{"formula": "tetragonal Ta7Mo (100)", "sg": "I4/mmm", "case": "d_slab = 4.6 Å", "xc": "r2SCAN meta-GGA", "specific surface energy [J m⁻²]": 2.66}
{"formula": "VCo4Ga3", "sg": "I4/mmm", "case": "(100) surface, 6.0 Å film", "xc": "GGA-PBEsol", "specific surface energy [J m⁻²]": 1.91}